Computed values

formula	space group	method	result
InLaCa	P6₃/mmc	r²SCAN	elastic constant (C11) 79.1 GPa; elastic constant (C12) 36.1 GPa; elastic constant (C13) 11.2 GPa; elastic constant (C33) 86.3 GPa; elastic constant (C44) 26.4 GPa
NaHg	Cmcm	r²SCAN	elastic constant (C11) 28.4 GPa; elastic constant (C12) 19.0 GPa; elastic constant (C13) 12.9 GPa; elastic constant (C22) 28.7 GPa; elastic constant (C23) 16.7 GPa; elastic constant (C33) 36.5 GPa
Al₂Au₃Mg₂	C2/m	r²SCAN	elastic constant (C46) -9.3 GPa
In₉Ni₄La₁₁	Cmmm	r²SCAN	elastic constant (C11) 95.3 GPa; elastic constant (C12) 31.3 GPa; elastic constant (C13) 41.2 GPa; elastic constant (C22) 85.4 GPa; elastic constant (C23) 42.8 GPa; elastic constant (C33) 77.5 GPa